Calculated properties

Crystal & Space group & Case & Functional & Remark & Result \\
\hline
Al3CuMg3Ge2 & P-62m, No. 189 & - & r²SCAN & - & phonon-limited in-plane resistivity ρ_ab at 300 K 22.86 μΩ cm; phonon resistivity ρ_ph parallel to c at T = 300 K 19.83 μΩ cm; electron-phonon coupling constant λ 0.420; electron mean free path at 300 K 8.768 nm \\
PtPd3S4 & Fmmm, No. 69 & - & r²SCAN & - & volume per atom 19 A^3/atom \\
Pd2LiH & Fd-3m, No. 227 & - & r²SCAN & - & ρ 6.057 g/cm3; average nearest-neighbor distance 2.089 Å; lattice constant a 7.853 Å; average Li-site bond length (20 nearest neighbors) 3.313 Å \\
YCuSi & P4/nmm & - & r2SCAN+rVV10 & - & ΔE_f -0.7 eV per atom \\
SbNTe & P2_1/c, No. 14 & +2% biaxial strain in the (001) plane & DD-RSH-CAM+SOC & - & computed lowest direct bandgap 1.392 eV \\
Mg4BeSSe4 & R3m, No. 160 & - & PET-OMat-S (machine-learned potential) & - & ΔE_f -1.1 eV per atom \\
MgGa3 & Pm-3m & - & HSE06 & - & volume per atom 18 A^3/atom \\
In5AlAs3Bi3 & P3m1 & -3% uniaxial strain along [11-20] & PET-OMat-S+D3(BJ) (machine-learned potential) & - & volume per atom 32 A^3/atom \\
BeHg4Se5 & I-4 & - & r²SCAN & - & volume per atom 26 A^3/atom \\
CaMgAgGa & F-43m & - & LDA & - & computed E_g 0.0 eV \\
Al3Mn4Si & P4/mmm, No. 123 & +0.75% biaxial strain in the (001) plane & MACE-MPA-0 (machine-learned potential) & doubtful: it relaxed to a cell whose proportions differ from the given one's by over 8%; without LO-TO splitting & maximum zone-center phonon frequency (no LO-TO splitting) 280 cm^-1 \\
Ni2FeMn3 & P4/mmm, No. 123 & - & PBEsol & doubtful: it relaxed to a cell whose proportions differ from the given one's by over 8% & volume per atom 11 A^3/atom \\